Task: estimate the LDA result for a $\mathrm{Cu_{Au}}$ center (site 4 of 5) in Mg-Au-Al compound MgAu$_{14}$Al (P4/mmm) (substitution level 1/28).
Answer: mean density of states in a window of roughly ±0.4 eV centred on E$_F$ 0.315 states/eV per atom

Task: estimate the r2SCAN+SOC result for the Sr-Pd-In compound SrPdIn (P-6m2).
Answer: mean density of states in a window of roughly ±0.4 eV centred on E$_F$ 0.602 states/eV per atom

Task: estimate the MS0 result for hafnium zirconium titanium nitride (Hf$_3$Zr$_3$TiN$_8$) (R-3m) (remark: doubtful).
Answer: mean density of states in a window of roughly ±0.4 eV centred on E$_F$ 0.192 states/eV per atom

Task: estimate the r2SCAN+rVV10 result for Ru$_6$Al$_4$SiGe (C2/m).
Answer: mean density of states in a window of roughly ±0.4 eV centred on E$_F$ 0.541 states/eV per atom